Task: estimate the DFT-r2SCAN result for CdSn2As2 in R-3m.
Answer: density of states within about 0.2 eV of the Fermi energy 0.270 states/eV per atom

Q: What does vdW-DF-cx give for hexagonal Hf₂RuAl₃(101̄0) in #194 (4.5 Å thick layer)?
A: The density of states within about 0.2 eV of the Fermi energy is 1.070 states/eV per atom.

Task: estimate the TASK result for monoclinic Sc₂Mo₂C₃(001) in #12 (15.5 Å thick layer).
Answer: density of states within about 0.2 eV of the Fermi energy 0.444 states/eV per atom

Task: estimate the DFT (LDA) result for a sheet of ScHfTe4 in P2/m (2 layers).
Answer: density of states within about 0.2 eV of the Fermi energy 0.406 states/eV per atom

Q: What does DFT-PBEsol give for tetragonal SrIr₂Ge₂(100) in #139 (6.3 Å thick layer) (remark: doubtful)?
A: The density of states within about 0.2 eV of the Fermi energy is 0.518 states/eV per atom.

Q: What does DFT-PBEsol give for tetragonal Mn₂Fe₂PdNi₃(110) in #123 (3.7 Å thick layer)?
A: The density of states within about 0.2 eV of the Fermi energy is 0.923 states/eV per atom, the spin polarization near the Fermi level is -38.29 % and the max. atomic spin moment ms is 3.685 μB.

Q: What does BLYP give for hexagonal CrMo₂CN₂(112̄0) in #187 (7.0 Å thick layer)?
A: The density of states within about 0.2 eV of the Fermi energy is 0.495 states/eV per atom.

Task: estimate the DFT-HSE06 result for rhombohedral Au₂CuZn₄(0001) in #166 (20.4 Å thick layer).
Answer: density of states within about 0.2 eV of the Fermi energy 0.223 states/eV per atom

Task: estimate the DFT-r2SCAN result for cubic MgIr₂In(110) in #225 (4.5 Å thick layer) (remark: doubtful).
Answer: density of states within about 0.2 eV of the Fermi energy 0.892 states/eV per atom

Q: What does DFT-PBEsol give for orthorhombic TaNb₅Mo₆(001) in #71 (13.5 Å thick layer)?
A: The density of states within about 0.2 eV of the Fermi energy is 0.853 states/eV per atom.

Q: What does DFT-PBEsol give for orthorhombic Mn₅Ga₆(001) in #71 (17.7 Å thick layer)?
A: The density of states within about 0.2 eV of the Fermi energy is 0.691 states/eV per atom, the spin polarization near the Fermi level is -38.75 % and the max. atomic spin moment ms is 3.396 μB.

Q: What does HSEsol give for tetragonal CaIr₂Zn₄(101) in #139 (4.1 Å thick layer)?
A: The density of states within about 0.2 eV of the Fermi energy is 0.325 states/eV per atom.

Q: What does DFT-r2SCAN give for the (100) surface of SnAs in I4mm (5.9 Å film)?
A: The density of states within about 0.2 eV of the Fermi energy is 0.634 states/eV per atom.

Q: What does optPBE-vdW give for trigonal BaCaZn₂Sn₂ in #164?
A: The density of states within about 0.2 eV of the Fermi energy is 0.198 states/eV per atom.

Task: estimate the HSE03 result for a thin film exposing the (100) face of YMn₂GeSi (approx. thickness 8 Å, Fe instead of the outermost Mn).
Answer: density of states within about 0.2 eV of the Fermi energy 0.508 states/eV per atom, spin polarization near the Fermi level 11.84 % and max. atomic spin moment ms 3.415 μB

Q: What does MS-B86bl give for orthorhombic TiW₃ in #71?
A: The density of states within about 0.2 eV of the Fermi energy is 0.726 states/eV per atom and the Fermi velocity averaged over the Fermi surface is 4.502 10⁵ m/s.